First-principles data

Q: What does PET-OMat-S (machine-learned potential) give for HfN6Ti3Zr2 (#12)?
A: The bulk modulus is 249 GPa.

Task: estimate the Stillinger-Weber (force field) result for ordered ZnS0.4Se0.2Te0.4 (#8) (under biaxial strain of -2% in the (001) plane).
Answer: energy relative to the unstrained cell 8.345 meV/atom and mean in-plane stress, positive in tension -2.857 GPa

Q: What does r²SCAN give for AlGa2In3N6 (#156) (remark: without LO-TO splitting)?
A: The highest zone-center phonon is 786 cm⁻¹.

Task: estimate the LDA result for LiYS2 (I-42d) (remark: doubtful).
Answer: hole mass (harmonic mean over directions) 2.175 m_e

Q: What does HISS give for Sb (#12)?
A: The theoretical band gap is 0.00 eV.
In experiments on Sb (amorphous), the band gap is 0.1 eV.

Task: estimate the r²SCAN+D3(BJ) result for La2Se4Sr (#227).
Answer: theoretical band gap 2.69 eV

Q: What does GGA-PBEsol give for Mg2O4Si (#122)?
A: The lowest optical phonon at the zone centre (negative if imaginary) is 122.3 cm⁻¹, the mean electronic relative permittivity is 2.853, the long-wavelength refractive index (mean over directions) is 1.689 and the birefringence (extraordinary less ordinary index) is -0.015.
In the lab, Mg2O4Si (forsterite, Pnma) shows a size of the birefringence of 0.035 (at 589 nm). In the lab, Mg2O4Si (olivine) shows a refractive index of 1.651 (at 589 nm, mean index).

Q: What does r²SCAN give for Cd2PbSe2Te2Zn (#8)?
A: The formation energy is -0.57 eV per atom.

Task: estimate the PET-OMat-S (machine-learned potential) result for TiAl7 (Fm-3m).
Answer: lowest optical phonon at the zone centre (negative if imaginary) 137.7 cm⁻¹

Task: estimate the GGA-PBEsol result for Cd3STe2 (#44) ((001) biaxial strain, ε_∥ = -3%, ε_⊥ = 0).
Answer: lowest optical phonon at the zone centre (negative if imaginary) 27.50 cm⁻¹

Task: estimate the GGA-PBEsol result for Ge3PbSi3Sn (#6) (under biaxial strain of +1.6% in the (001) plane).
Answer: energy relative to the unstrained cell 4.620 meV/atom and mean in-plane stress, positive in tension 1.864 GPa

Q: What does GGA-PBEsol give for InGa3PBi3 (Pmm2) (on the lattice of InGa3PSb3) (remark: without LO-TO splitting)?
A: The highest zone-center phonon is 298 cm⁻¹.

Q: What does r²SCAN+D3(BJ)-ATM give for Ba2CdO6W (#87) (at p = 6 GPa)?
A: The static dielectric constant is 21.9.

Task: estimate the EAM (force field) result for WPd3 (I4/mmm).
Answer: volume 15.7 Å³ per atom

Q: What does PBE0 give for InS3Sb (#36) (+2.4% uniaxial deformation along [010])?
A: The theoretical smallest direct gap is 2.358 eV.

Q: What does HSE give for BiF3Fr2H3Rb (#42)?
A: The formation energy is -1.29 eV per atom.